r²SCAN run on VAg2BaSe4 (space group I222) finished: calculated Eg = 0.00 eV